Calculated properties

Formula & Symmetry & System & Functional & Remark & Result \\
\hline
atomic Cl adsorbed on Si-terminated C49-TiSi2(021) (axes a < c < b) & - & - & RPBE//rev-vdW-DF2 & the same calculation in rev-vdW-DF2 missed its lab check & adsorption energy (negative values indicate binding) -3.24 eV; formation energy relative to HCl(g) and H$_2$(g) -1.04 eV \\
(0001)-oriented 4H-SiC with a single OH attached to every outermost silicon atom & - & surface O atom (bonded to Si, and to Hf of the adsorbate; level with the adsorbate-free surface's top heavy atom) beside the adsorbed product of the step O-H* + Hf(NMe2)4 → O-Hf(NMe2)3* + HNMe2, coverage 1.02 × 10¹⁴ cm⁻² & r2SCAN+rVV10 & an idealized termination; the product may have lower forms & O-Si bond distance 1.61 Å; O–Hf bond length to the adsorbate 2.04 Å \\
initially bare bixbyite In2O3(111), after adsorbing 5.1 HF per nm² & - & removal of one surface atom as InF3(g), 1.78 nm² cell & RPBE//r2SCAN+rVV10 & not checked against measurements; a rebuilt layer, which a real surface needn't reach; an upper bound & ΔE$_{rem}$ (minimum over sites found, any ligands supplied by the surface) 2.03 eV \\
Y adatom on free-standing 1H-MoS$_2$ monolayer with a Mo monovacancy & - & - & rev-vdW-DF2 on r2SCAN+rVV10 geometries & not checked against measurements; leaving the opening costs more & ΔE‡ for passage through the sheet from the most stable site 3.46 eV \\
rock salt-type ZnO:Cd (16.7% of cations) & - & zero pressure, one Zn$_{40}$Cd$_8$O$_{48}$ SQS & GGA-PBEsol & not checked against measurements & a-axis lattice parameter 4.345 Å \\
bare W(110) & - & reaction SiH(NMe2)3 → Si(NMe2)3* + H* (SiH(NMe2)3 = tris(dimethylamino)silane) at a full inhibitor layer of aniline (bound by aniline → C6H6N* + ½ H2; 2.0 per nm²), less one molecule per cell,, 1.48 nm² cell, gas at 10 Pa & transition-state theory on optB88-vdW//r2SCAN+rVV10 & not checked against measurements; from a constrained structure, not a true saddle; with estimated vibrations & log10 k$_r$ (reverse reaction, k$_r$ in s⁻¹) at 250 °C 9.8; log10 of the reaction probability per surface collision at 250 °C 0.0 \\
adsorbed CH$_3$C(O)NCH$_2$ on Ni(111) & - & - & RPBE//rev-vdW-DF2 & the same calculation in rev-vdW-DF2 missed its lab check & adsorption energy (negative values indicate binding) -0.87 eV; ΔE$_{form}$ (ref. CH$_4$(g), NH$_3$(g), H$_2$O(g), H$_2$(g)) 4.48 eV \\
wurtzite AlN with Ca on 2.08% of the cation sites and O on 2.08% of the anion sites & - & stress-free, one quasi-random Al47CaN47O cell, single domain & r²SCAN & the same calculation in r2SCAN+rVV10 missed its lab check & piezoelectric tensor component d$_{33}$ 5.4 pm/V; piezoelectric tensor component d$_{31}$ -2.2 pm/V; piezoelectric tensor component d$_{15}$ -2.6 pm/V; effective d33,f of a film clamped by its substrate, along c 4.11 pm/V \\
α-quartz silica & - & arsenic-hydrogen pair (As$_{\mathrm{Si}}$–H$_{\mathrm{i}}$), charge -1, spin 1/2, about C1 symmetry, nucleus: O with 1 Si at 1.60 Å and 1 As at 1.87 Å, 1.87 Å from the atom with the most spin & DD-PBE0 on HSE06 geometries & this charge is never the stable one & isotropic part of the ¹⁷O hyperfine tensor -3.11 MHz; A$_{dip}$(¹⁷O) (A∥ = A$_{iso}$ + 2A_dip) -5.60 MHz; ¹⁷O C$_Q$ -6.46 MHz; atomic spin population (Voronoi partitioning) 0.035 electrons \\
hydroxylated monoclinic ZrO$_2$($\bar{1}$11) with 4.5 bridging OH nm⁻² & - & reaction O-H* + HfCp2Cl2 → O-Hf(C5H5)Cl2* + CpH (HfCp2Cl2 = dichlorobis(cyclopentadienyl)hafnium), simulation cell cross-section 1.33 nm² & rev-vdW-DF2//r2SCAN+rVV10 & r2SCAN+rVV10 missed its lab check on barriers; a higher saddle may lie on the way; a lower path may exist; other bonds change too & apparent activation energy relative to the separated reactants -0.17 eV; largest barrier from any local minimum along the path 1.45 eV \\
adsorbed MoO(CH$_3$)F$_3$ on Mo(110) & - & - & r2SCAN+rVV10//rev-vdW-DF2 & the same calculation in rev-vdW-DF2 missed its lab check; some starts fell apart, so it may be short-lived & E$_f$ [Mo(s)/CH$_4$(g)/HF(g)/H$_2$O(g)/H$_2$(g) references] -4.16 eV \\
clean RuAl(110) & - & O atom (bonded to C, and to Ru of the surface; one of 3 alike) of intact adsorbed tricarbonyl(1,3-cyclohexadiene)ruthenium, coverage 1.00 × 10¹⁴ cm⁻² & r2SCAN ΔSCF on r2SCAN+rVV10 geometries & not checked against measurements & core-level O 1s binding-energy shift (relative to O bonded to C in gaseous Ru(chd)(CO)3, after adding the adsorbate-free surface's work function) -3.51 eV; initial-state part of the O 1s shift (relative to O bonded to C in gaseous Ru(chd)(CO)3, after adding the adsorbate-free surface's work function) -0.48 eV; final-state (screening) part of the O 1s shift (relative to O bonded to C in gaseous Ru(chd)(CO)3, after adding the adsorbate-free surface's work function) -3.03 eV \\
trigonal Cu-Al compound Cu$_2$Al$_3$ & P$\bar{3}$m1 & aluminum self-interstitial (Al$_{\mathrm{i}}$) & RPBE + dilute-defect thermodynamics & not checked against measurements; defects are too plentiful for the dilute model & low-temperature effective formation energy at exact stoichiometry 1.11 eV \\
amorphous In-Ga-Zn-O (In:Ga:Zn = 10:1:1) & - & O atom (bonded to 3 In; 3.22 Å from the defect) at an O vacancy holding one H (charge +1; as H on metal; the missing O was bonded to 3 In and 1 Zn; nearest metals In at 2.1 Å, In at 2.2 Å, Zn at 2.4 Å, In at 2.8 Å and In at 3.4 Å) & r²SCAN & not checked against measurements; a learned potential made the glass; without the cell's charged background, about 0.2 eV higher per unit of positive charge; with the core hole its sign may differ & initial-state O 1s core-level shift (CLS) from the mean O binding energy in the defect-free film -0.34 eV; initial-state contribution to the O 1s binding energy shift, referenced to the same atom with no defect present -0.26 eV \\
non-crystalline Ta$_2$O$_5$ with 4.7 surface OH groups per square nanometer & - & reaction [C6H6N]* + MoCl5 → Cl* + [C6H6N]MoCl4 at a full inhibitor layer of aniline (bound by aniline + OH* → C6H6N* + H2O; 3.9 per nm²), less one molecule per cell,, 1.27 nm² supercell, gas pressure 10 Pa & transition-state theory on rev-vdW-DF2//r2SCAN+rVV10 & not checked against measurements; an unconfirmed saddle; in the adsorbed product the ligand only bridges to the surface; one patch of a glass that a learned potential made; the slab has a lower form; with estimated vibrations & log10 k$_r$ (reverse reaction, k$_r$ in s⁻¹) at 400 °C 11.5 \\
Hf_Al at the 180° domain wall parallel to (21$\bar{3}$0) in hexagonal wurtzite AlN & - & kinked IDB* (one kink per 2½ cells) advancing by kink motion, +2% biaxial strain in the plane normal to the polar axis, defect charge +1, wall area per defect 82 Å² & PBEsol on r2SCAN+rVV10 geometries & not checked against measurements & domain-wall motion barrier without the defect, for the same wall area 0.752 eV \\